formula; space group; theory; remark; enthalpy of mixing ΔH_mix from the P-62m end members CaAs and BaAs [meV atom⁻¹]
BaCaAs2; P-62m; SCAN+rVV10; doubtful: it includes the strain energy of another functional's geometry; 33.33